Compound & Symmetry & System & Theory & Remark & Result & experiment \\
\hline
MgSn$_{3}$O$_{4}$ & Amm2 & (001) plane strained biaxially by +0.8% & PBE+D3(BJ) & - & E$_{strained}$ − E$_{unstrained}$ 0.918 meV/atom; mean in-plane normal stress in the tension-positive convention 1.203 GPa & - \\
AgInBr2 & P-3m1 & +1.5% biaxial strain in the (0001) plane & r2SCAN & - & calculated smallest valence-to-conduction band gap at the same k-point 2.036 eV & - \\
GeCO$_{4}$ & Cc & - & RPBE & - & E$_{f}$ -1.02 eV per atom & - \\
Ni$_{2}$Co$_{3}$Fe$_{5}$ & P4/mmm & - & LDA & - & net magnetic moment μ 1.95 μB per atom & - \\
NbOTe & Pmn2$_{1}$ & - & PBEsol & - & maximum first-shell O–neighbour separation r$_{max}$ 2.050 Å & - \\
NaAgCl2 & P-3m1 & -2.25% biaxial strain in the (0001) plane & LDA & - & E$_{strained}$ − E$_{unstrained}$ 2.263 meV/atom; mean in-plane normal stress in the tension-positive convention -0.855 GPa & - \\
HfTaC$_{2}$ & R-3m & at the lattice parameters of TaNbC$_{2}$ & TPSS & - & electronic density of states near the Fermi level (within about 0.2 eV) 0.258 states/eV per atom; Fermi-surface average of v$_{F}$ 7.870 10⁵ m/s & - \\
HfSiC$_{2}$ & P6$_{3}$mc & biaxially strained by +1.6% in the (0001) plane, cell otherwise fixed & PBE & - & average electron effective mass 0.34 m₀ & - \\
L12 PtNi$_{3}$ & Pm-3m & - & rVV10 & - & net magnetic moment μ 0.62 μB per atom & saturation moment per atom = 0.38 μB (Cu3Au type (L1_2), ordered, annealed, ordered; extrapolated to 0 K) \\
ThCr2Si2-type BaCo2As2 & I4/mmm & - & PBE & - & total density of states (TDOS) at E$_{F}$ 0.708 states/eV per atom; spin polarization near E$_{F}$ 25.99 %; max. atomic spin moment m$_{s}$ 0.481 Bohr magnetons & - \\
CuRh & Cm & - & LDA & doubtful: it includes the strain energy of another functional's geometry & total-energy difference E − E(ordered P-6m2) -45.26 meV/atom & - \\
LiAgF2 & R-3m & -1% uniaxial strain along [1-100] & PBE & - & cell volume per atom 12.6 Å³/atom & - \\